DFT results

Compound  Symmetry  Theory  Calculated energy gap [eV]  experiment
Cs$_{2}$AgSbI$_{6}$ double perovskite  -  LAK  0.74  -
SrTiO$_{3}$  P4mm  mBJ  2.83  SrTiO3 (perovskite, Pm-3m): band gap 3.26 eV